DFT results

the first intermediate in the aqueous cleavage of the Ge-Ge bond of Ge(OH)3-GeH3 (a cluster model of germanium) by acid hydrolysis with H3O⁺, 3 further explicit waters, etchant at 1 mol/L, associative path; at this point: adduct by ωB97M-V/SMD//B3LYP-D4 → WBI of the Ge–Ge bond to the leaving group 0.91, IAO charge on the central Ge atom 1.31 e, leaving-germanium IAO charge 0.32 e